First-principles data

Crystal & Case & Theory & Remark & Lower limit of log10 of the uptake rate on Ru(0001) over that on SiO2 (150 °C) & Lower limit of log10 of the uptake rate on Ru(0001) over that on SiO2 (250 °C) & Lower limit of log10 of the uptake rate on Ru(0001) over that on SiO2 (350 °C) & Upper limit of log10 of the uptake rate on Ru(0001) over that on SiO2 (150 °C) & Upper limit of log10 of the uptake rate on Ru(0001) over that on SiO2 (250 °C) & Upper limit of log10 of the uptake rate on Ru(0001) over that on SiO2 (350 °C) \\
\hline
clean ruthenium (0001) versus OH-terminated amorphous SiO$_2$ (4.1 OH/nm²) & initial uptake of (1,3-cyclohexadiene)(p-cymene)ruthenium after the inhibitor acetylacetone (enol) (100 Pa; a layer with a one-molecule gap in each cell wherever it stays), P$_{prec}$ = 10 Pa & transition-state theory on rev-vdW-DF2//r2SCAN+rVV10 (no better than guessing on published processes) & this method missed its lab check on sticking probabilities; first steps on ideal surfaces, not a film's selectivity; one patch of a glass that a learned potential made; the limits are for a further step that takes 1 s or no time; the slab has a lower form; this approach missed its lab check on selectivity; uptake on Ru(0001) is rough; uptake on SiO2 may be too low & -2.7 & -2.2 & -1.8 & 4.0 & 5.8 & 6.3 \\